Computed values

Calculations on cubic PtGeS (No. 198) with r2SCAN+rVV10 yield a modulus of elasticity in shear of 89 GPa and a Young's modulus E of 224 GPa.
Calculations on tetragonal IrV₂O₆ (No. 136) (double counting: following, bands: r2scan, kelvin: 600) with r2SCAN+DMFT at 600 K yield a relative change in resistivity for a tenfold reduction in the assumed scattering rate of 32 % and an electronic contribution to the thermal conductivity of the paramagnetic phase at 600 K (DMFT) of 2.5 W m⁻¹ K⁻¹.
Calculations on the (0001) surface plane of rhombohedral PbBiFeHfO₆ (No. 146) with r2SCAN+U yield a surface energy of 0.90 J/m².
Calculations on rhombohedral CaMgMn₂O₄ (No. 166) with DFT-r2SCAN yield an E_form of -2.43 eV/atom.
Calculations on cubic ZnBe₃Se₄ (No. 215) with r2SCAN+rVV10 yield a calculated density of 4.61 g/cc, an E_compound − E_competing phases of 24 meV/atom and a cohesive energy of 3.91 eV/atom.
Calculations on monoclinic MgZnSi₂P₄ (No. 7) with r2SCAN+rVV10 yield an E_form of -0.44 eV/atom.
Calculations on the (102) surface plane of tetragonal AuGaTe₂ (No. 122) with DFT-r2SCAN yield a surface energy of 0.26 J/m².
With DFT-r2SCAN, we obtain for trigonal NaCoMnGeO₆ (No. 149) (remark: the magnetic order is undecided) a net magnetization of 0.00 μ_B/atom.
Calculations on rhombohedral LiB (No. 166) with DFT-r2SCAN yield an E_form of -0.20 eV/atom.
With r2SCAN0, we obtain for orthorhombic SrMg₂O₃ (No. 71) a low-frequency dielectric constant of 12.9.
With DD-RSH-CAM with spin-orbit coupling, we obtain for monoclinic Rb₃Ca₂VMo₂O₁₂ (No. 5) a calculated DD-RSH-CAM direct–fundamental gap difference Eg,dir − Eg of 0.00 eV.
Calculations on Cd2ZnGaSi2As5S (P1) with HSEsol yield a calculated minimum direct energy gap of 1.95 eV and a calculated density of 5.04 g/cc.